SiO$_{2}$ on (001) silicon under 1.5% in-plane biaxial compression, Si atom (bonded to 3 Si at 2.35 to 2.51 Å; 2.0 Å from the defect's centre; 6.2 Å into the Si from the interface) at a Si vacancy (charge 0; 7.7 Å into the Si from the interface) in a stack by HSE06 ΔSCF (remark: atoms' shifts narrowly missed their lab check; one small model of the interface; the frozen core made Si's shifts 12% too large in test molecules) → BE(Si 2p) − mean BE(Si 2p inside defect-free Si) 0.20 eV
SiO$_{2}$ on (11$\bar{2}$0) 4H-SiC, Si atom (bonded to 2 O at 1.64 to 1.77 Å and 2 C at 1.86 to 1.88 Å; 3.2 Å from the defect's centre; 0.7 Å into the 4H-SiC from the interface) at a Si vacancy (charge +2; 0.7 Å into the 4H-SiC from the interface) in a stack by r2SCAN ΔSCF on HSE06 geometries (remark: atoms' shifts narrowly missed their lab check; one small model of the interface; includes a wider rearrangement of the stack; atoms move off their sites; the frozen core made Si's shifts 12% too large in test molecules) → ΔBE(Si 2p) vs. the interior average of defect-free 4H-SiC 2.67 eV
orthorhombic Hf$_{0.5}$Zr$_{0.5}$O$_{2}$(100) slab supported on non-crystalline SiO$_{2}$, Si atom (bonded to 4 O at 1.60 to 1.65 Å; 3.0 Å from the defect's centre; 1.0 Å into the amorphous SiO2 from the interface) at an O vacancy with 2 La in place of Hf and Zr beside it (charge 0; 0.8 Å into the orthorhombic Hf0.5Zr0.5O2 from the interface) in a stack by r2SCAN ΔSCF on HSE06 geometries (remark: atoms' shifts narrowly missed their lab check; one small model of the interface; the alloy is an ordered stand-in; includes a wider rearrangement of the stack; atoms move off their sites; the frozen core made Si's shifts 12% too large in test molecules) → Si 2p BE shift vs. the same atom without the defect 0.58 eV